We ran r2SCAN+rVV10 on a bilayer of α-In2Se3-type In2S3 (fourfold side up) on α-In2Se3-type In2S3 (fourfold side down) in AbBcA AcBbA stacking (layers pressed together at 8 GPa, registry given from bottom to top, anions as capital letters) (remark: not checked against measurements; a layer's own planes slip at some shifts, so it may keep its form only by symmetry) and found that its energy (enthalpy) relative to AbBcA BaCcB stacking is 576.37 meV per unit cell and its interlayer spacing between the facing atomic planes is 3.101 Å.